When a surface Zr atom (bonded to 6 O, and to O of the adsorbate; 1.1 Å below the adsorbate-free surface's top heavy atom; one of 2 alike) beside the adsorbed product of the step MoO2Cl2 → MoO2Cl* + Cl* on clean monoclinic ZrO$_2$(-111) slab (coverage 0.75 per nm²) is calculated with r²SCAN on r²SCAN+rVV10 geometries (remark: the product may have lower forms), the Bader charge of Zr (ground state) is 2.65 e, the Bader charge of Zr (with the core hole, counting its charge) is 2.71 e and the range of the initial-state Zr 3d5/2 shifts over the like atoms (highest less lowest) is 0.30 eV.